Calculated properties

- ordered Hg<sub>0.2</sub>Zn<sub>0.8</sub>Te (No. 119): HSE06 hybrid DFT formation energy -0.54 eV/atom
- Ba<sub>4</sub>MgTe<sub>5</sub> (No. 166): HSE06 hybrid DFT (remark: doubtful: it includes the strain energy of another functional's geometry) formation energy -1.78 eV/atom
- ZrTi<sub>5</sub>C<sub>6</sub> (No. 164): DFT (PBEsol) formation energy -0.89 eV/atom
- In<sub>4</sub>AlP<sub>4</sub>As (No. 119): r2SCAN meta-GGA formation energy -0.44 eV/atom
- GaAl<sub>2</sub>As<sub>3</sub> (No. 20): r2SCAN meta-GGA formation energy -0.57 eV/atom
- BaHfSiO5 (C2/c): DFT (PBEsol) formation energy -3.21 eV/atom
- YRu<sub>2</sub>GeSi (No. 107): rMS-RPBEl formation energy -0.80 eV/atom
- Hf4InAl (P-6m2): rev-vdW-DF2 (remark: doubtful: it includes the strain energy of another functional's geometry) formation energy -0.17 eV/atom
- YHfB4 (P6/mmm), 1 + 1 superlattice: rMS-RPBEl formation energy -0.83 eV/atom
- SrMgAg (No. 129): DFT (PBEsol) formation energy -0.23 eV/atom
- GeV2C2Sn (P3m1): PET-OMat-S (machine-learned potential) formation energy 0.66 eV/atom
- Mg<sub>6</sub>Zn<sub>2</sub>N (No. 123): SevenNet-0 (machine-learned potential) formation energy -0.19 eV/atom